Simulation summary

formula & space group & theory & result \\
\hline
monoclinic InScF6 & P2/c & r2SCAN+rVV10 & largest principal effective mass of holes 14.44 m_e; energy separation between the highest and second-highest valence bands at the VBM k-point 0.07 eV; smallest splitting between the lowest and next conduction bands near the conduction band minimum 1.06 eV; minimum energy spacing between the highest and second-highest valence bands near the band edge 0.00 eV; energy of the lowest opposite-spin conduction state above the conduction band minimum 0.00 eV; magnitude of the exchange splitting of the valence band edge 0.00 eV \\
rhombohedral Na4TeI2 & R-3m & r2SCAN+rVV10 & theoretical density 3.09 g/cc; cohesive energy 2.66 eV/atom \\